Simulation summary

crystal, symmetry, system, expt., theory, remark, result
Mg2MoInO6, R3, -1% biaxial strain in the (0001) plane, -, r2SCAN, -, (0001) out-of-plane strain 0.824 %
Ba2NbO4, "I4/mmm, No. 139", -, -, PBEsol, -, bulk modulus 124 GPa
Cd5Zn2Se3Te4, "R3m, No. 160", -, -, r2SCAN, -, calculated Eg 0.64 eV
MgGd2FeO6, C2/m, at 6 GPa, -, optPBE-vdW, -, net magnetization 1.60 μB/atom
CO2, "R-3c, No. 167", -, -, r2SCAN+rVV10, -, conduction-band effective mass 0.70 m_e
Ni3Fe, Pmmm, -, "Ni3Fe (phase not stated): Debye temperature 400 K (calorimetric, approximate value, specific heat)", EAM (force field), -, θD from the mean sound velocity 551.8 K
Ta2AuNiCu2In2, "P-4m2, No. 115", -, -, BLYP, doubtful: it includes the strain energy of another functional's geometry, ΔEf 0.21 eV per atom
Hf3TiSe8, R-3m, -, -, rev-vdW-DF2, -, ΔEf -1.28 eV per atom
Eu2Pt6Si, "C2/m, No. 12", -, -, HSE06, -, net magnetization 1.54 μB/atom
SrAg2SeTe, P3m1, "+3% biaxial strain in the (10-10) plane, other dimensions held", -, DD-PBE0, -, calculated min. direct gap 0.987 eV
Tl2Cu3Se4, "Fmmm, No. 69", -, -, HSE06, doubtful: it includes the strain energy of another functional's geometry, ΔEf -0.14 eV per atom
VGe2, "P6222, No. 180", "biaxially strained by +3.6% in the (11-20) plane, cell otherwise fixed", -, GAM, -, density of states within about 0.2 eV of the Fermi energy 0.746 states/eV per atom; strain energy per atom 41.76 meV per atom; mean in-plane normal stress in the tension-positive convention 12.65 GPa
Cd8SeTe7, "R3m, No. 160", -, -, MACE-MPA-0 (machine-learned potential), -, Voigt–Reuss–Hill shear modulus 11.87 GPa; Young's modulus (Voigt–Reuss–Hill average) 31.86 GPa; elastic modulus C11 53.52 GPa; elastic modulus C12 25.41 GPa; elastic modulus C13 21.56 GPa; elastic modulus C33 58.35 GPa
BaMgAg2V2O8, P-3, -, -, HSE06, -, calculated min. direct gap 4.660 eV; hole effective mass (harmonic mean over directions) 2.096 m_e
TiNiCl6, P-31m, -, -, rev-vdW-DF2, -, ΔEf -1.34 eV per atom
AlAgF6, R-3, "-3% uniaxial strain along [0001], other dimensions held", -, HLE17, -, calculated Eg 0.00 eV